Simulation summary

With PET-OMat-S (machine-learned potential), we obtain for TiZr₄C₅ (space group #139) a second-order elastic constant C44 of 146.5 GPa, a Poisson's ratio (Hill) of 0.208, a speed of sound (longitudinal, polycrystalline) of 8.250 km/s, a transverse acoustic velocity vT in polycrystalline form of 5.009 km/s and a Debye temperature ΘD from the average sound velocity of 709.0 K. Calculations on Sn₄Au₅ (space group #87) with PET-OMat-S (machine-learned potential) yield a second-order elastic constant C44 of 15.01 GPa, a Poisson's ratio (Hill) of 0.418, a speed of sound (longitudinal, polycrystalline) of 2.573 km/s, a transverse acoustic velocity vT in polycrystalline form of 0.963 km/s and a Debye temperature ΘD from the average sound velocity of 111.3 K.